Calculated properties

Formula	Space group	System	Functional	Remark	Result
O6 S1 Zn7	#5	-	DFT (r2SCAN)	-	density 5.48 g/cm³; energy above competing phases 44 meV/atom; cohesive energy 3.66 eV/atom
Hg1 Ho1 Sc1	#62	(101)-oriented surface	DFT (PBEsol)	-	work function 3.4 eV
As3 Ir1 Si1	#7	-	DFT (r2SCAN)	-	shear modulus 83 GPa; Young's modulus 205 GPa
C2 Mn1 O6 Sr1	#2	-	r2SCAN+U	without LO-TO splitting	highest zone-center phonon frequency 1536 cm-1
In8 Pb2 Sn1	#139	-	DFT (r2SCAN)	-	density 8.01 g/cm³; cohesive energy 2.53 eV/atom; states at Fermi level 0.46 per eV per atom
LiTa8Mo4N16	P4/mmm	-	r2SCAN+rVV10	-	shear modulus 189 GPa; Young's modulus 476 GPa
Cs4 In1 Nb1 P4	#18	-	DFT (r2SCAN)	-	density 4.08 g/cm³; energy above competing phases -4 meV/atom; cohesive energy 3.17 eV/atom
Si1 Te2	#122	-	r2SCAN+rVV10	-	formation energy -0.1 eV/atom